We ran r2SCAN on GeTaN3 in P21/m and found that its net magnetic moment is 0.00 μB/atom. We ran r2SCAN+U+rVV10 on Fe2Ge2O3Cl8 in P-3 and found that its net magnetic moment is 0.00 μB/atom. We ran r2SCAN on Sn2GeSi in P21/m and found that its net magnetic moment is 0.00 μB/atom. When Ag3GaI4 in Cmcm is calculated with r2SCAN+rVV10, the net magnetic moment is 0.00 μB/atom. We ran r2SCAN+rVV10 on FeCoZnCuS4 in P222_1, no. 17 and found that its net magnetic moment is 0.00 μB/atom. We ran r2SCAN on Na3Mn2P3 in R-3m and found that its net magnetic moment is 0.00 μB/atom. When Ba5NiO2 in P21/m is calculated with r2SCAN, the net magnetic moment is 0.00 μB/atom. When Cs2SbH in Cmcm, no. 63 is calculated with r2SCAN+rVV10, the net magnetic moment is 0.00 μB/atom.